First-principles data

formula & symmetry & method & formation energy from the elements [eV atom⁻¹] \\
\hline
YPtAu₄ & F-43m & r2SCAN-L & -0.41 \\